Computed values

BaCuScTe$_2$Se (space group Cmcm, No. 63), Va$_{Se}$ center
functional: DD-RSH-CAM
remark: further charges may be stable
(2+/0) transition level above the valence band: 0.73 eV
(2+/0) transition level below the conduction band: 0.49 eV

BeGeAs$_2$ (space group I-42d, No. 122), Va$_{Be}$ center
functional: HSE
(-/2-) double acceptor level above the valence band: 0.56 eV
(-/2-) double acceptor level below the conduction band: 0.73 eV

Y$_4$N$_2$S$_3$ (space group Pnnm, No. 58), F$_{S}$ center, 4g site at (0.3, 0.8, 0)
functional: r²SCAN with HSE06 band edges
remark: further charges may be stable
(+/0) donor level above the valence band: 2.08 eV

beta-vanadia, O$_{i}$ center
functional: HSE
(2+/+) double donor level above the valence band: 0.55 eV
(2+/+) double donor level below the conduction band: 2.34 eV